crystal; space group; case; functional; result
Ag3Te2; P4mm; -; AM05; electronic DOS in a window of about ±0.2 eV centered on the Fermi energy 0.461 states/eV per atom
PtCu2; I4/mmm; -; r²SCAN; "electronic DOS in a window of about ±0.2 eV centered on the Fermi energy 0.346 states/eV per atom; mean Fermi speed 8.429 10⁵ m/s; direction-averaged Drude plasma frequency 7.244 eV; ωp (basal plane) 7.473 eV; Drude plasma frequency for light polarized along c 6.762 eV; (ρλ)_avg over directions 8.184 10⁻¹⁶ Ω m²"
Cr3Ge; Pm-3n; -2% biaxial strain in the (001) plane; PBEsol; "electronic DOS in a window of about ±0.2 eV centered on the Fermi energy 0.723 states/eV per atom; strain-induced change in total energy 16.27 meV per atom; average in-plane stress (tensile positive) -11.70 GPa"
RuWO5; Amm2; -; SCAN; electronic DOS in a window of about ±0.2 eV centered on the Fermi energy 0.239 states/eV per atom
Li3Pb; Fm-3m; at 3 GPa; AM05; "electronic DOS in a window of about ±0.2 eV centered on the Fermi energy 0.290 states/eV per atom; mean Fermi speed 9.084 10⁵ m/s"
La3SnO; Pm-3m; +1.6% biaxial strain in the (001) plane; HSE06; "electronic DOS in a window of about ±0.2 eV centered on the Fermi energy 0.787 states/eV per atom; strain-induced change in total energy 5.246 meV per atom; average in-plane stress (tensile positive) 2.043 GPa"
LaAlSi; P-6m2; -; LDA; electronic DOS in a window of about ±0.2 eV centered on the Fermi energy 0.161 states/eV per atom
TaNbCTe2; C2/m; -; r²SCAN; electronic DOS in a window of about ±0.2 eV centered on the Fermi energy 0.219 states/eV per atom